Calculated properties

When a substitutional lithium impurity at the aluminum site (next to 6 Al and 8 Ru) in tetragonal Al3Ru2 in I4/mmm, tetragonal (1-in-15 replacement) is calculated with AM05 (remark: doubtful: it includes the strain energy of another functional's geometry), the substitutional energy is 2.4 eV. We ran DFT-PBEsol on Se substituting for S (next to 2 La and 4 Y) in La3Y5S8 in R-3m (1 in 16) and found that its substitutional energy is 0.6 eV.